The etch step (*Si)3Si• + IF5(g) → (*Si)3SiF + IF4(g) (the dangling bond taking F from IF5) on Si(111) with every top Si atom bearing a single F (1.15 nm² supercell) was studied in transition-state theory on RPBE//r2SCAN+rVV10 (remark: r2SCAN+rVV10 missed its lab check on barriers; semilocal DFT tends to lower or remove radicals' barriers), where its log10 of the rate of crossing the barrier in s⁻¹ (from the gas at 1 Torr, per free site, 25 °C) equals -1.7, its log10 of the rate of crossing the barrier in s⁻¹ (from the gas at 1 Torr, per free site, 250 °C) equals -0.1 and its log10 of the rate of crossing the barrier in s⁻¹ (from the gas at 1 Torr, per free site, 600 °C) equals 0.9.